α-RuP$_4$, temperature: 600, bands: hse06, carriers: holes, doping: 19 / perturbation theory (r²SCAN) / high-frequency dielectric constant used as input to AMSET 15.9
RhTa13O34 [P-1] / G0W0 with the Bethe-Salpeter equation (from r²SCAN) / lowest direct excitonic transition energy from G₀W₀ and the Bethe–Salpeter equation 1.91 eV / lowest singlet exciton binding energy based on G0W0 quasiparticle energies 1.28 eV
Sc$_3$Pt$_8$In$_{19}$ [P6$_3$/mmc], treated as non-magnetic / r2SCAN meta-GGA / formation energy per atom -0.58 eV atom⁻¹
LiCa$_7$Y$_2$BiS$_4$F$_{16}$ [Cmmm] / HSE06 hybrid DFT / calculated band gap 1.44 eV
HgZnGeTe$_4$ [I-4], temperature: 600, bands: hse06, carriers: electrons, doping: 19 / strained cells' levels (r²SCAN, without spin-orbit coupling) / deformation potential constant E$_1$ for electrons 3.1 eV
FeAl$_3$O$_6$ [R3], temperature: 300, grain: 20 / Boltzmann equation in r²SCAN+U / average phonon linewidth-to-frequency ratio at 300 K from the Boltzmann transport equation with r2SCAN+U 1.02 % / κ$_C$/(κ$_P$ + κ$_C$) at T = 300 K (r2SCAN+U phonon BTE) 2.43 %
LiMg$_2$Ag [Fm-3m] / r2SCAN meta-GGA / resistivity ρ at 300 K 4.8 μΩ cm
Y$_4$Co$_3$Ga$_{16}$ [P4/mmm] / r2SCAN meta-GGA / formation energy per atom -0.51 eV atom⁻¹
K$_3$InP$_2$ [Ibam], (100)-oriented surface / r2SCAN meta-GGA / surface energy 0.23 J m-2
Hf$_2$MoO$_6$ [Pbcn] / r²SCAN+U / shear modulus 82 GPa / Young's modulus of elasticity 218 GPa
AlB2-type ScB2 [P6/mmm], spin-orbit: if heavy / r2SCAN meta-GGA / α²F-weighted log-average phonon energy from r2SCAN, including any correction for SOC 53.6 meV / intrinsic London penetration depth from r²SCAN, with any correction for spin-orbit coupling 41 nm / ξ$_{clean}$ (r²SCAN, incl. spin-orbit coupling correction, if any) 6564 nm / electron–phonon coupling constant times mean square phonon energy (r2SCAN, including any spin–orbit correction) 1171 meV²
MgGa$_5$O$_8$ [P4$_3$32] / r2SCAN meta-GGA / smallest principal plasma frequency ħω_p 2.91 eV / intermediate-to-maximum principal plasma frequency ratio 1 / solar absorptivity of a planar surface 60 % / luminous transmittance in daylight (10 nm film) 95 % / negative of the ratio of the real to the imaginary part of the permittivity at 633 nm 0.00 / reflectance at 633 nm 1 %
B2 ZrCo [Pm-3m] / r2SCAN meta-GGA / largest atom-resolved magnetic moment 1.50 μ_B / magnetization 0.35 T / absolute DOS spin polarization at E$_F$ 56 % / energetic preference for ferromagnetism over the lowest-lying alternative ordering 17 meV per magnetic atom
In$_3$Ga$_3$As$_2$P$_4$ [I-42d], (106)-oriented surface / r2SCAN meta-GGA / surface energy 0.72 J m-2
Y$_7$Ac$_8$ScO$_{24}$ [P-1] / r2SCAN meta-GGA (remark: without LO-TO splitting) / maximum zone-center phonon frequency (no LO-TO splitting) 620 cm-1
ordered WTe$_{0.5}$Se$_{1.5}$ [P-6m2] / r2SCAN meta-GGA / calculated Kane energy parameter of the lowest vertical band-to-band transition 0.12 eV
Nb3Cu [Pm-3n] / r2SCAN meta-GGA / shear modulus 71 GPa / Young's modulus of elasticity 188 GPa
Rb$_2$InGaTe$_4$ [I-42m], temperature: 600, bands: hse06, carriers: electrons, doping: 19 / AMSET without the carriers' screening of phonons (r²SCAN's bands fitted to HSE06's, with spin-orbit coupling) / n-type Seebeck coefficient S (10¹⁹ cm⁻³, 600 K, AMSET) -250 μV/K / maximum n-type power factor at 600 K (AMSET) 4.6 μW/(cm K²) / AMSET power factor at 600 K and optimal electron doping along the most favourable axis 6.2 μW/(cm K²) / AMSET n-type PF_best/PF_worst at 600 K and the optimal doping for the best axis 1.6 / peak n-type ZT at 600 K with an assumed lattice thermal conductivity 0.21
Y$_4$NiRh$_3$BiTe$_3$ [R3m], temperature: 300 / Boltzmann equation in PET-MAD, on a structure that the potential relaxed and DFT didn't / ratio of coherences' conductivity κ$_C$ to total lattice thermal conductivity at 300 K (Boltzmann equation, machine-learned force field) 9.76 % / 4ph share of the total scattering rate of heat-carrying phonons at 300 K (phonon BTE with an ML potential) 11.8 % / mean free path above which phonons carry half of the heat at 300 K (Boltzmann transport, machine-learned potential) 16.5 nm / a-axis lattice thermal conductivity at 300 K (BTE, machine-learned potential) 1.87 W/mK / BTE-calculated LTC along the b axis at 300 K using a machine-learning force field (MLFF) 1.87 W/mK / phonon thermal conductivity along the c axis at 300 K from the BTE with an ML potential 2.22 W/mK
Sr3Fe2Nb4O11 [P4/mmm] / r2SCAN meta-GGA / ρ 5.95 g/cc / energy above the convex hull of competing phases 104 meV/atom / crystal binding energy relative to isolated atoms 6.25 eV atom⁻¹ / density of states at the Fermi level 0.29 per eV per atom
Cu$_4$MgNb$_2$Te$_8$ [P-4m2] / r²SCAN's bands fitted to HSE06's (with spin-orbit coupling) / HSE06+SOC band gap of the bands used 1.22 eV
Hf$_2$IrAl$_3$ [R-3m], (11-20)-oriented surface / r2SCAN meta-GGA / surface energy 2.08 J m-2
PtSnO$_4$ [Pnma] / r2SCAN meta-GGA / ρ 8.01 g/cc / energy above the convex hull of competing phases 71 meV/atom / crystal binding energy relative to isolated atoms 4.56 eV atom⁻¹
ZrCo2H4 [Fd-3m] / r2SCAN meta-GGA / mean atomic volume 7.6 Å³/atom